CaPtIn2 (Cmcm), (112) surface
functional: r²SCAN
workfunction: 3.9 eV

Al2TeS2 (Cc)
functional: HSE06
theoretical E_g (direct): 2.28 eV

AgIn2AsTe2 (I-4m2), (001) surface
functional: r2SCAN+rVV10
remark: may be polar
specific surface energy: 0.9 J m-2

RaMn2Sb2 (I4/mmm)
functional: r²SCAN
net magnetic moment μ: 0.0 Bohr magnetons per atom

RbIrS2 (R-3m), (10-17) surface
functional: r²SCAN
specific surface energy: 0.6 J m-2

SbSe2 (C2/m)
functional: a photovoltaic cell's simulation (drift-diffusion, with HSE06's gap and AMSET on r2SCAN's bands)
photovoltaic efficiency η in sunlight: 11.6 %
FF (solar illumination): 70 %
I_sc per watt of incident sunlight: 335 mA/W
Voc (solar illumination): 0.49 V

HfCuGa (P63/mmc)
functional: MS2
formation enthalpy: -0.4 eV per atom

NdCoZn4 (P-6m2), (11-21) surface
functional: r²SCAN
specific surface energy: 1.2 J m-2